DFT (r2SCAN) predicts that an O atom (bonded to 1 In and 3 Zn; 3.80 Å from the defect) at an O vacancy holding two H (charge 0; as two H on metals; the missing O was bonded to 4 Zn; nearest metals Zn at 1.9 Å, Zn at 2.0 Å, Zn at 2.1 Å, Zn at 2.1 Å and Zn at 3.7 Å) in amorphous 1:1:4 indium-gallium-zinc oxide (remark: not checked against measurements; a learned potential made the glass; includes a lasting rearrangement of the glass; with the core hole its sign may differ) has an initial-state O 1s binding energy relative to the average for oxygen in the defect-free film of -0.18 eV and an initial-state O 1s core-level shift (CLS) from the same atom's binding energy in the pristine structure of -0.11 eV.
DFT (r2SCAN) predicts that an O atom (bonded to 3 In and 1 Ga; 2.02 Å from the defect) at interstitial H (charge -1; as a hydroxyl; nearest metals Ga at 2.3 Å, In at 2.6 Å, Ga at 2.7 Å, In at 3.0 Å and Ga at 3.5 Å) in amorphous indium-gallium oxide (2:1 In:Ga) (remark: not checked against measurements; a learned potential made the glass; it may ionize in a larger cell; metals trap two of the electrons, and in HSE06 such forms are almost never as stable as charge +1; includes a lasting rearrangement of the glass; without the cell's charged background, about 0.2 eV higher per unit of positive charge; with the core hole its sign may differ) has an initial-state O 1s binding energy relative to the average for oxygen in the defect-free film of 0.13 eV and an initial-state O 1s core-level shift (CLS) from the same atom's binding energy in the pristine structure of -0.18 eV.
DFT (r2SCAN) gives an O atom (bonded to 1 In, 1 Ga and 2 Zn; 3.07 Å from the defect) at an O vacancy holding one H (charge -1; as H on metal; the missing O was bonded to 2 In, 1 Ga and 1 Zn; nearest metals Zn at 1.9 Å, Ga at 2.0 Å, In at 2.6 Å, In at 2.8 Å and Ga at 3.2 Å) in underdense amorphous InGaZnO4 of density 5.53 g/cm³ (remark: not checked against measurements; a learned potential made the glass; metals trap two of the electrons, and in HSE06 such forms are almost never as stable as charge +1; without the cell's charged background, about 0.2 eV higher per unit of positive charge; with the core hole its sign may differ) an initial-state O 1s binding energy relative to the average for oxygen in the defect-free film of 0.65 eV and an initial-state O 1s core-level shift (CLS) from the same atom's binding energy in the pristine structure of 0.10 eV.
DFT (r2SCAN) predicts that an O atom (bonded to 1 In, 1 Ga and 1 Zn; 3.54 Å from the defect) at an O vacancy holding one H (charge +1; as H on metal; the missing O was bonded to 2 In and 2 Zn; nearest metals Zn at 1.8 Å, In at 2.2 Å, Zn at 2.6 Å, In at 3.1 Å and Ga at 3.1 Å) in amorphous In-Ga-Zn oxide (In:Ga:Zn = 3:1:1) (remark: not checked against measurements; a learned potential made the glass; without the cell's charged background, about 0.2 eV higher per unit of positive charge; with the core hole its sign may differ) has an initial-state O 1s binding energy relative to the average for oxygen in the defect-free film of 0.32 eV and an initial-state O 1s core-level shift (CLS) from the same atom's binding energy in the pristine structure of -0.08 eV.
DFT (r2SCAN) predicts that an O atom (bonded to 4 In; 3.34 Å from the defect) at interstitial H (charge -1; as a hydroxyl; nearest metals Zn at 2.5 Å, Zn at 2.6 Å, In at 2.6 Å, In at 2.8 Å and Ga at 2.8 Å) in amorphous 2:1:1 indium-gallium-zinc oxide (remark: not checked against measurements; a learned potential made the glass; metals trap two of the electrons, and in HSE06 such forms are almost never as stable as charge +1; includes a lasting rearrangement of the glass; without the cell's charged background, about 0.2 eV higher per unit of positive charge; with the core hole its sign may differ) has an initial-state O 1s binding energy relative to the average for oxygen in the defect-free film of -0.17 eV and an initial-state O 1s core-level shift (CLS) from the same atom's binding energy in the pristine structure of 0.06 eV.
DFT (r2SCAN) predicts that an O atom (bonded to 2 In and 1 Ga; to 3 In and 1 Ga without the defect; 2.19 Å from the defect) at an O vacancy holding one H (charge +1; as H on metal; the missing O was bonded to 1 In and 2 Ga; nearest metals Ga at 2.0 Å, In at 2.0 Å, Ga at 2.4 Å, Ga at 3.5 Å and Zn at 3.5 Å) in amorphous In-Ga-Zn oxide (In:Ga:Zn = 2:3:1) (remark: not checked against measurements; a learned potential made the glass; without the cell's charged background, about 0.2 eV higher per unit of positive charge; with the core hole its sign may differ) has an initial-state O 1s binding energy relative to the average for oxygen in the defect-free film of 0.18 eV and an initial-state O 1s core-level shift (CLS) from the same atom's binding energy in the pristine structure of 0.12 eV.
DFT (r2SCAN) gives an O atom (bonded to 4 In; 3.63 Å from the defect) at interstitial H (charge -1; as a hydroxyl; nearest metals In at 2.6 Å, In at 2.7 Å, In at 3.0 Å, In at 3.1 Å and In at 3.2 Å) in In2O3 in the amorphous phase (remark: not checked against measurements; a learned potential made the glass; it may ionize in a larger cell; metals trap two of the electrons, and in HSE06 such forms are almost never as stable as charge +1; includes a lasting rearrangement of the glass; without the cell's charged background, about 0.2 eV higher per unit of positive charge; with the core hole its sign may differ) an initial-state O 1s binding energy relative to the average for oxygen in the defect-free film of 0.07 eV and an initial-state O 1s core-level shift (CLS) from the same atom's binding energy in the pristine structure of 0.10 eV.
DFT (r2SCAN) predicts that an O atom (bonded to 3 In and 1 Zn; 3.47 Å from the defect) at an O vacancy holding two H (charge +2; as one H on metal and a hydroxyl; the missing O was bonded to 3 In and 1 Zn; nearest metals In at 2.1 Å, In at 2.1 Å, In at 2.6 Å, Zn at 2.7 Å and In at 3.6 Å) in amorphous 5:1:3 indium-gallium-zinc oxide (remark: not checked against measurements; a learned potential made the glass; includes a lasting rearrangement of the glass; without the cell's charged background, about 0.2 eV higher per unit of positive charge; with the core hole its sign may differ) has an initial-state O 1s binding energy relative to the average for oxygen in the defect-free film of 0.41 eV and an initial-state O 1s core-level shift (CLS) from the same atom's binding energy in the pristine structure of 0.32 eV.